{"formula": "Hf2SiAs3", "sg": "#115", "xc": "DFT-r2SCAN", "CIE 1976 lightness": 75, "CIE 1976 a* coordinate": 0.00, "color parameter b*": -1, "chroma (C*ab)": 1}